Computed values

Calculations on BaHgSn (P63/mmc) with r2SCAN meta-GGA yield a C11 of 88.3 GPa, a C12 of 26.6 GPa, a C13 of 18.8 GPa, a C33 of 44.1 GPa and a C44 of 22.3 GPa.
Calculations on triclinic Sr4HfZr3O12 (P-1) with r2SCAN meta-GGA yield a C44 of 95.3 GPa, a C55 of 89.2 GPa, a C66 of 95.3 GPa, a C14 of 0.1 GPa, a C15 of -0.2 GPa and a C16 of 0.0 GPa.
With r2SCAN meta-GGA, we obtain for tetragonal HfZrPd2Cu2Al2 (P-4m2) a C11 of 221 GPa, a C12 of 104 GPa, a C13 of 140 GPa, a C33 of 184 GPa, a C44 of 57.5 GPa and a C66 of 22.3 GPa.
With r2SCAN meta-GGA, we obtain for NdOs4As12 (Im-3) a C11 of 281 GPa, a C12 of 76.6 GPa and a C44 of 80.7 GPa.